DFT results

| compound | case | theory | remark | dopant-induced VB edge shift (host-core reference) [eV] | spectral weight retained by the valence band edge [%] | Sb contribution to the valence band maximum [%] |
|---|---|---|---|---|---|---|
| InGaZnO4 (space group R3m) doped with 1.4×10²¹ cm⁻³ Sb on 11.1% of the In sites | ordered uncharged dopants in a crystal with separate gallium and zinc layers, r2SCAN-optimized lattice of the undoped material, spin-orbit effects ignored | TASK on r2SCAN geometries | not checked against measurements | -0.002 | 100 | 0.0 |